Q: What does GGA-PBEsol give for Ba₄Cd₂AsP₃ in Cm, No. 8?
A: The alloy formation enthalpy from the Ibam parent compounds Ba₂CdAs₂ and Ba₂CdP₂ is 1.348 meV per atom.

Task: estimate the HSE result for Ba₂CdAsP in Ima2, No. 46.
Answer: alloy formation enthalpy from the Ibam parent compounds Ba₂CdAs₂ and Ba₂CdP₂ 1.969 meV per atom

Task: estimate the r²SCAN result for Ba4Cd2As3P in Cm.
Answer: alloy formation enthalpy from the Ibam parent compounds Ba₂CdAs₂ and Ba₂CdP₂ 1.268 meV per atom